formula; space group; case; method; remark; result
CoAl₃; P4/mmm, #123; -; WC; -; "near-Fermi-level density of states (DOS, window half-width ≈ 0.2 eV) 0.379 states/eV per atom; avg. Fermi velocity vF 4.929 10⁵ m/s"
NiAs-type manganese telluride; -; -; PBE; "not the ground state; doubtful"; "near-Fermi-level density of states (DOS, window half-width ≈ 0.2 eV) 0.661 states/eV per atom; avg. Fermi velocity vF 4.313 10⁵ m/s"
NiAs-type RhBi; P6₃/mmc, #194; -; LDA (VWN); -; "near-Fermi-level density of states (DOS, window half-width ≈ 0.2 eV) 0.680 states/eV per atom; avg. Fermi velocity vF 6.198 10⁵ m/s"
ordered Hf₀.₅Ti₀.₅Ge; Pmma, #51; (001) in-plane biaxial strain of +3.6%, no out-of-plane cell relaxation; PBEsol; -; "near-Fermi-level density of states (DOS, window half-width ≈ 0.2 eV) 0.533 states/eV per atom; direction-averaged in-plane stress σip (positive for tension) 10.29 GPa"
Ni₂NH; P4̄m2, #115; -; revTPSS; doubtful; near-Fermi-level density of states (DOS, window half-width ≈ 0.2 eV) 0.234 states/eV per atom
AgInB₂C₂; P3̄m1, #164; at p = 3 GPa; PW91; -; near-Fermi-level density of states (DOS, window half-width ≈ 0.2 eV) 0.188 states/eV per atom
CrTaTe₄; -; ultrathin sheet; PBEsol; -; "near-Fermi-level density of states (DOS, window half-width ≈ 0.2 eV) 0.359 states/eV per atom; spin polarization near the Fermi level -31.58 %; highest spin magnetic moment among all atomic sites 2.594 μB"
L12 AuCu₃; -; -; WC; -; near-Fermi-level density of states (DOS, window half-width ≈ 0.2 eV) 0.255 states/eV per atom
SnCuPF; P4/mmm, #123; applied [001]–[100] shear of +3%; LAK; -; near-Fermi-level density of states (DOS, window half-width ≈ 0.2 eV) 0.130 states/eV per atom
Li₂F; P3̄m1, #164; uniaxially strained by +1.6% along [112̄0], zero transverse strain; PBE; doubtful; near-Fermi-level density of states (DOS, window half-width ≈ 0.2 eV) 0.138 states/eV per atom
ordered K₀.₂₅Na₀.₇₅In₀.₅Al₀.₅; P4̄m2, #115; uniaxially strained by +1% along [110], zero transverse strain; PBE+D3; -; near-Fermi-level density of states (DOS, window half-width ≈ 0.2 eV) 0.203 states/eV per atom
hcp Mg; P63/mmc; -; RPBE+D3; -; near-Fermi-level density of states (DOS, window half-width ≈ 0.2 eV) 0.435 states/eV per atom
TiMo₂Se₆; -; ultrathin sheet; PBEsol; -; near-Fermi-level density of states (DOS, window half-width ≈ 0.2 eV) 0.297 states/eV per atom
Fe₆PdNi; P4/mmm, #123; (001) biaxial strain, ε = -4.5%; PBEsol; doubtful; "near-Fermi-level density of states (DOS, window half-width ≈ 0.2 eV) 0.996 states/eV per atom; spin polarization near the Fermi level -57.92 %"
WSnSe₂Te₂; P3m1, #156; -; PBEsol; -; near-Fermi-level density of states (DOS, window half-width ≈ 0.2 eV) 0.355 states/eV per atom
MoRu₂Al; Fm3̄m, #225; at p = 3 GPa; PBE; -; "near-Fermi-level density of states (DOS, window half-width ≈ 0.2 eV) 0.864 states/eV per atom; avg. Fermi velocity vF 2.583 10⁵ m/s"